α-cristobalite SiO2(101) with 4.9 single silanols per nm², Fe atom (in CHFeO2; bonded to 2 O, and to 2 O of the surface) of the adsorbed product of the step O-Fe(C5H5)* + HCOOH → O-Fe(O2CH)* + CpH (earlier: FeCp2 binds at O-H and loses Cp as CpH), coverage 0.61 per nm²; r²SCAN on r²SCAN+rVV10 geometries (remark: the product may have lower forms); ground-state Bader charge of Fe 1.40 e; ground-state μ_spin(Fe) 3.50 μB